DFT results

Formula & Space group & System & Theory & Remark & Result & measured \\
\hline
F$_{2}$Ga$_{4}$O$_{5}$ & C2/m, #12 & - & rev-vdW-DF2 & - & formation energy -2.10 eV per atom & - \\
Mg$_{3}$In$_{4}$ intermetallic & I4/mmm, #139 & (107) surface & r2SCAN+rVV10 & - & specific surface energy 0.61 J/m² & - \\
Al$_{4}$As$_{6}$Br$_{2}$Mg$_{3}$S$_{8}$ & P$\bar{3}$m1, #164 & - & r2SCAN+rVV10 & - & calculated smallest direct band-gap energy E$_{g}$,dir 1.81 eV & - \\
Ta$_{4}$Rh$_{3}$ intermetallic & P6/mmm, #191 & (11$\bar{2}$1) surface & r2SCAN meta-GGA & - & specific surface energy 2.43 J/m² & - \\
zinc-blende ZnO & - & - & DD-r2SCANH with spin-orbit coupling & - & calculated E$_{gap}$ 3.16 eV & band gap 3.27 eV (zinc blende) \\
ZnBeGe2N4 & I-4 & - & r2SCAN meta-GGA & - & formation energy -0.51 eV per atom & - \\
ε-Cu3Sb & Pmmn & - & DFT (PBEsol) & with most of the surface rearranged & weighted surface energy of the Wulff shape 0.62 J/m²; fractional area of the dominant set of symmetry-equivalent faces on the Wulff polyhedron 33 %; equilibrium crystal shape (ECS) flatness 1.37; elongation of the equilibrium morphology 1.13; particle sphericity from the Wulff construction 0.88; ΔE$_{f}$ (5 nm particle) 0.146 eV per atom & - \\
ordered Mg$_{0.5}$Hg$_{0.5}$O & R$\bar{3}$m, #166 & - & HSE06 hybrid DFT & - & formation energy -1.52 eV per atom & - \\
Ag$_{2}$Ge$_{13}$O$_{24}$ & P2$_{1}$/c, #14 & - & r2SCAN meta-GGA & - & D$_{calc}$ 6.30 g/cm³; energy relative to competing phases 37 meV/atom; E$_{coh}$ 4.83 eV per atom; electronic DOS g(E$_{F}$) 0.01 per eV per atom & - \\
Nb$_{2}$In$_{4}$Ga intermetallic & P4/mbm, #127 & - & r2SCAN meta-GGA & - & magnetic moment per atom 0.00 μB per atom & - \\
ordered AlSe$_{0.5}$S$_{0.5}$ & R3m, #160 & - & HSE06 hybrid DFT & - & magnetic moment per atom 0.00 μB per atom & - \\
ordered RhIn$_{0.5}$Ga$_{0.5}$(110) slab & Fm$\bar{3}$m, #225 & - & r2SCAN meta-GGA & on (110), with the saddle 0.50 eV below the gas & energy barrier for dissociating gaseous H$_{2}$ on the surface (r²SCAN) 0 eV & - \\